Computed values

We ran r2SCAN+rVV10 on an O atom (bonded to 2 H, and to Hf of the surface; donating an H bond to O) of intact adsorbed H2O on hydroxylated monoclinic HfO2(-111), with 2.3 terminal OH, 2.3 bridging OH and 2.3 H2O per nm² (coverage 0.76 per nm²) and found that its shortest O–H bond is 0.97 Å, its maximum O–H bond length is 1.01 Å, its O–Hf bond length to the surface is 2.28 Å, its H-bond distance between its own H and the accepting O atom is 1.62 Å and its vertical position with respect to the top non-H surface atom prior to adsorption is 0.2 Å.